r2SCAN run on ilmenite-type MgSnO3 in R-3, at 2.5 GPa finished: hole effective mass m_h* harmonically averaged over directions = 1.819 m₀
SCAN run on Pb₂ZrTiO₆ in I4mm, (001)-plane biaxial strain: +2% finished: hole effective mass m_h* harmonically averaged over directions = 0.555 m₀